DFT results

Co7Ge4 [#187] was studied in DFT-LDA, where its electronic density of states near the Fermi level (within about 0.4 eV) equals 1.136 states/eV per atom, its spin polarization ratio near the Fermi energy equals -17.97 % and its maximum atom-resolved spin moment equals 0.673 μB.
A sheet of WS2 (+4.8% biaxial strain in its plane) was studied in GLLB-SC, where its calculated direct gap E_g,dir equals 1.682 eV.
Within DFT (PBE), GeO2 [#15] is found to have an electron effective mass m* of 0.48 m_0.
Within GW (G0W0 from LDA), AgCu3O2 [#166] is found to have a calculated bandgap energy of 1.38 eV.
ordered In0.5Ga0.5N [#8] was studied in r2SCAN+D3(BJ), where its electron effective mass m* equals 0.10 m_0.
Within WC, Li2NbOsO6 [#146] (-2.4% isotropic strain within the (0001) plane) is found to have an electronic density of states near the Fermi level (within about 0.2 eV) of 0.414 states/eV per atom, a spin polarization ratio near the Fermi energy of 42.29 % and a maximum atom-resolved spin moment of 1.119 μB.
Within PW91, TaTi5C4Si2 [#164] (remark: doubtful: it includes the strain energy of another functional's geometry) is found to have a ΔE_f of -0.87 eV per atom.
Within DFT (PBEsol), Ta3W4Ag [#6] is found to have an electronic density of states near the Fermi level (within about 0.2 eV) of 0.715 states/eV per atom.
Within RPBE, a two-dimensional structure of W2MoS4Se2 (remark: doubtful) is found to have an IP of 5.72 eV.
LaLi2InO4 [C2/m] (at 10 GPa) was studied in HSE06@PBE, where its calculated bandgap energy equals 4.02 eV.
Within DFT-LDA, Ga2CS [#156] (+2% isotropic strain within the (0001) plane) is found to have a minimum optical phonon frequency ω_min at the Γ point (imaginary modes negative) of 98.72 1/cm.
Within GFN1-xTB (tight binding), SnSi5Ge6 [#8] (under uniaxial strain of +1.2% in the [100] direction) is found to have an E_strain of 1.171 meV per atom and a stress along the uniaxial loading direction (positive for tension) of 1.297 GPa.
GdScSi4 [#119] (at the lattice parameters of GdYSi4) was studied in r2SCAN meta-GGA, where its net spin moment equals 1.15 μ_B/atom.
Within PET-OMat-S (machine-learned potential), Li4AgCuAs2 [R3m] is found to have a Voigt–Reuss–Hill shear modulus of 25.38 GPa, a modulus of elasticity (Hill average) of 66.54 GPa, an elastic stiffness c11 of 111.4 GPa, an elastic stiffness c12 of 39.72 GPa, an elastic stiffness c13 of 22.36 GPa and an elastic stiffness c33 of 135.7 GPa.
Within DFT (PBE), La2AuZn [#123] (+2.4% (001) biaxial strain, out-of-plane dimension fixed) (remark: doubtful) is found to have an E_strain of 10.76 meV per atom.
A two-dimensional structure of Si3C5 was studied in DFT (PBE) (remark: doubtful), where its E_vac − E_CBM equals 4.16 eV.
Within PBE+D3(BJ), ordered W0.5Mo0.5Te2 [#187] is found to have a volume per atom of 24.2 A^3/atom.
Within DFT (PBE), LiBiSn2O6 [P4/mmm] is found to have a ΔE_f of -1.34 eV per atom.
Within PBE+D3(BJ), PbSnP2 [R3m] (+4.5% biaxial strain in the (0001) plane) (remark: without LO-TO splitting) is found to have an ω_max(Γ) of 350 1/cm.
pyrargyrite (Ag3SbS3) (-2.4% isotropic strain within the (0001) plane) was studied in HSE06@PBE, where its calculated direct gap E_g,dir equals 1.385 eV.
Within AM05, NaLaO2 [#166] is found to have a harmonic average of the effective mass of holes over crystal directions of 1.253 m_0.
Within DFT (PBEsol), HfNbSi2O8 [#3] (under uniaxial strain of -3.6% in the [100] direction) (remark: doubtful: the average over energy may be far from the value at the Fermi level itself, and can even change the other way) is found to have an electronic density of states near the Fermi level (within about 0.4 eV) of 0.304 states/eV per atom.
CdI2-type PtSe2 was studied in optB88-vdW, where its ΔE_f equals -0.37 eV per atom.
Ba2ZrTiO6 [#225] was studied in DFT (PBE), where its ρ equals 6.038 g/cm3, its average nearest-neighbor distance equals 2.200 angstrom, its a-axis length equals 8.246 angstrom and its shortest interatomic distance involving Ti equals 2.008 angstrom.